Calculated properties

At the vdW-DF2 level, Hf(NEtMe)4 adsorbed on bare W(110) (undissociated, 0.67 molecules/nm²) shows a shortest bond from adsorbate Hf to surface W of 3.30 Å.